First-principles data

Ti₃SiC (space group Pm3̄m) was studied in LDA, where its density of states within about 0.2 eV of the Fermi level equals 0.928 states/eV per atom.
Within PBEsol, MgCdZn₂S₄ (space group R3m) (-1.5% isotropic strain within the (0001) plane) is found to have a calculated smallest direct gap of 1.577 eV.
Within GLLB-SC, SrCaSnPbTe₄ (space group P2/m) (uniaxially strained by +2% along [010]) is found to have a calculated band gap of 2.1 eV.
Hf4WN4 (space group I4/m) was studied in LDA, where its calculated band gap equals 0.0 eV.
La₂FeScSe₆ (space group Fm3̄m) (P = 1 GPa) was studied in PBEsol, where its volume equals 23 Å³/atom.
Y₅ScIr₃Pd₃ (space group Imm2) was studied in LDA (remark: doubtful: it includes the strain energy of another functional's geometry), where its formation energy equals -0.9 eV/atom.
RbKMgSnTe₄ (space group I222) was studied in mTASK, where its calculated band gap equals 2.1 eV.
Within r2SCAN, NpTe (space group Fm-3m) is found to have a density of states within about 0.2 eV of the Fermi level of 2.470 states/eV per atom, a mean Fermi velocity of 1.128 10⁵ m/s, a spin polarisation near the Fermi level of 84.89 % and a largest spin moment on one atom of 4.229 μB.
VPd₅Te (space group P4/mmm) (uniaxially strained by -0.75% along [001]) was studied in PBEsol+DMFT, where its largest lasting moment of a d shell in the paramagnet equals 2.175 μB and its largest instantaneous moment of a d shell equals 2.664 μB.
Within PBEsol, Li₂Ti₇Nb₆O₃₀ (space group P3) (uniaxially strained by -3% along [11̄00]) (remark: doubtful: the cell isn't fully relaxed) is found to have a volume of 12 Å³/atom.
Within BLYP, AuAg (space group P2₁/m) is found to have a density of states within about 0.2 eV of the Fermi level of 0.251 states/eV per atom.
Within HSE06, Sc₂ZrAs₃ (space group I4/mmm) is found to have a density of states within about 0.2 eV of the Fermi level of 0.229 states/eV per atom.